Computed values

(10-10)-oriented NiAuIn2 surface (P-3m1), 10.8 Å slab by HSE → work function 3.90 eV
CoNi3Al3 (Imm2), (100) surface, 6.6 Å film by r²SCAN → work function 4.35 eV
Ti4Nb2Mo, (001) film, thickness ≈ 12 Å, indexed as {11-20} in the underlying hexagonal cell by GGA-PBEsol → work function 3.99 eV
(1 1 0)-oriented Fe2CoPt2Ni surface (P4mm), 5.6 Å slab by mTASK → work function 4.41 eV
(1 1 0)-oriented RuPdP surface (F-43m), 3.9 Å slab by GGA-PBEsol → work function 4.97 eV
(1 0 0)-oriented PtPd3 surface (I4/mmm), 5.8 Å slab by r²SCAN → work function 5.23 eV
Ag3Te (I4/mmm), (100) surface, 10.7 Å film by GGA-PBEsol → work function 4.45 eV
(1 0 0)-oriented ordered InP0.2As0.8 surface (I4/mmm), 6.0 Å slab by r²SCAN → work function 4.69 eV
(1 1 0)-oriented Pd3AuZn4 surface (P4/mmm), 10.2 Å slab by HSE → work function 4.50 eV
(0 1 0)-oriented Pd2Ni3GeSi3 surface (Amm2), 5.4 Å slab by HSEsol → work function 4.89 eV
HfNbPd, (100) film, ca. 8 Å thick, in the ordered crystal's own setting, outermost Pd sites occupied by Ag by r²SCAN → work function 3.59 eV
(11-20)-oriented Ta2RuNiSi2 surface (R3m), 6.1 Å slab by r2SCAN+rVV10 → work function 4.49 eV